* ZrN (space group Fm-3m), Cr on Zr's site at the coherent twin boundary through the cations on (111): r2SCAN Bader charge on Cr at the site closest to the fault plane 1.08 e, d$_{min}$(Cr–X) at the site nearest the fault plane, X = any neighboring atom 2.182 angstrom, Bader charge of Cr far from the fault 1.51 e, Cr nearest-neighbour distance far from the fault plane 2.198 angstrom, defect relaxation volume away from the fault, in the bulk-like region -5.0 Å^3